Computed values

Within HSE06, triclinic CsTlCu2Br3Cl in P1, No. 1 (remark: doubtful: this method may have relaxed the cell to another structure than the given one) is found to have a calculated band gap Eg of 4.10 eV.
orthorhombic CsNa2Bi in Pmmn, No. 59 (-0.5% uniaxial strain along [010]) was studied in TPSS (remark: doubtful: the gap is so narrow that the bands may be crossed or inverted), where its calculated band gap Eg equals 0.09 eV.
rhombohedral ordered BaSe0.5Te0.5 in R-3m, No. 166 was studied in r²SCAN0, where its calculated band gap Eg equals 3.35 eV.
Within HSE06, tetragonal MgY2Cu in P4mm, No. 99 is found to have a calculated band gap Eg of 0.00 eV.
tetragonal SnPbTe2 in P4/mmm, No. 123 was studied in r²SCAN+rVV10 (remark: doubtful: the gap is so narrow that the bands may be crossed or inverted), where its calculated band gap Eg equals 0.13 eV.
CsNa2SbSe4 in I-42m was studied in HSE06, where its calculated band gap Eg equals 2.64 eV.
Within LDA, trigonal ZrCo2P2 in P-3m1, No. 164 (+3% uniaxial strain along [11-20], other dimensions held) is found to have a calculated band gap Eg of 0.00 eV.
Hf3ZnAl2 in P4/mmm was studied in r²SCAN, where its calculated band gap Eg equals 0.00 eV.